DFT results

Compound & Symmetry & System & Method & Remark & Result & experiment \\
\hline
Tl2Au2Se3S & Amm2 & - & HISS & doubtful & calculated lowest direct bandgap 1.517 eV & - \\
K₂TiF₆ (potassium hexafluorotitanate(IV)) & Fm3̄m, No. 225 & - & HSE06+BSE & - & lowest direct exciton binding energy 4.046 eV; spectral position of the lowest-energy bright exciton 3.720 eV; R(589 nm) 4.604 %; RI at 589 nm 1.546 & K2TiF6 (P-3m1): refractive index 1.475 (at 589 nm) \\
rock-salt scandium mononitride & - & +1.5% axial strain in the [111] direction & DFT-HSE06 & - & minimum optical phonon frequency ω_min at the Γ point (imaginary modes negative) 299.5 1/cm & - \\
ZrNi₆Al & P4/mmm, No. 123 & biaxially strained by +1.5% in the (110) plane & DFT-r2SCAN & - & calculated energy gap 0.0 eV & - \\
Mg₂Zn₄Se₃Te₃ & P3m1, No. 156 & - & DFT-r2SCAN & - & electron band mass 0.16 m0 & - \\
PoGa₂S₄ & I4/m, No. 87 & - & rVV10+SOC & - & shear modulus (VRH average) 18.23 GPa; Hill Young's modulus E_H 43.61 GPa; elastic modulus C11 47.50 GPa; elastic modulus C12 0.28 GPa; elastic modulus C13 11.65 GPa; elastic modulus C33 88.70 GPa & - \\
Pt₂ZrTiS₄Se₄ & C2/m, No. 12 & using the Hf₂ZrTiS₄Se₄ cell parameters & r²SCAN+D3(BJ) & - & minimum optical phonon frequency ω_min at the Γ point (imaginary modes negative) -125.6 1/cm & - \\
Cs₂LiSb & F4̄3m, No. 216 & - & MACE-MPA-0 (machine-learned potential) & without LO-TO splitting & ω_max(Γ) 137 1/cm & - \\
Na₃SH & Pm3̄m, No. 221 & - & DFT (LDA) & - & calculated lowest direct bandgap 3.183 eV & - \\
Ti₃In₂Al & P4/mmm, No. 123 & using the Sc₃In₂Al cell parameters & DFT-PBEsol & - & electrical resistivity at 300 K 48 μΩ cm & - \\
YRuIn₅ & P4/mmm, No. 123 & - & DFT-HSE06 & - & cell volume per atom 23 Å3/atom & - \\
CsBrF₂ & Pnnm, No. 58 & - & DFT-PBEsol & without LO-TO splitting & ω_max(Γ) 450 1/cm & - \\
WSi & Amm2, No. 38 & - & PET-MAD-S 1.6 (machine-learned potential) & - & cell volume per atom 15 Å3/atom & - \\
BaCaN4 & C2 & - & TASK & - & calculated energy gap 0.0 eV & - \\
ordered VTe₀.₅Se₁.₅ & P3̄m1, No. 164 & - & DFT (LDA) & - & net spin moment 0.2 μ_B/atom & - \\
MgLu₂O₄ & Imma, No. 74 & - & r²SCAN+D3(BJ)-ATM & - & cell volume per atom 13 Å3/atom & - \\